Simulation summary

| formula | symmetry | method | mixing energy relative to InN and GaN in the F$\bar{4}$3m structure [meV/atom] |
|---|---|---|---|
| In$_3$GaN$_4$ | P$\bar{4}$3m | PET-OMat-S+D3(BJ) (machine-learned potential) | 28.58 |